Calculated properties

Ti-Mo-Mn-Al compound Ti3Mo2Mn10Al5 [#12]; r2SCAN; density 5.91 g cm⁻³; energy above the lowest-energy combination of other phases 17 meV per atom; cohesive energy of the solid 4.02 eV per atom; DOS at EF 0.78 per eV per atom